[RPBE+D3] InGaSe2 (C2/m): hole conductivity effective mass (directional harmonic mean) = 0.274 m₀
[DFT (PBEsol)] magnesium zinc oxide (MgZnO2) (P4/mmm, No. 123) (remark: doubtful: it includes the strain energy of another functional's geometry): mixing energy relative to ZnO and MgO in the Fm-3m structure = -9.745 meV per atom